First-principles data

Within r2SCAN, La3Ru2Sn7 [Cmmm, #65] is found to have an ε_2^inter(3 eV) of 14 and an ε_2^inter(5 eV) of 9.4.
Al4AuCa2Ga3 [P-4m2, #115] was studied in r2SCAN, where its ε_2^inter(3 eV) equals 23 and its ε_2^inter(5 eV) equals 5.7.
Within r2SCAN, BeFe2P [Fm-3m, #225] is found to have an ε_2^inter(3 eV) of 15 and an ε_2^inter(5 eV) of 3.5.
Within r2SCAN+rVV10, Au4Ba3Sb4 [Immm, #71] is found to have an ε_2^inter(0.5 eV) of 47, an ε_2^inter(0.75 eV) of 22, an ε_2^inter(1 eV) of 13, an ε_2^inter(1.25 eV) of 14, an ε_2^inter(1.5 eV) of 13 and an ε_2^inter(2 eV) of 12.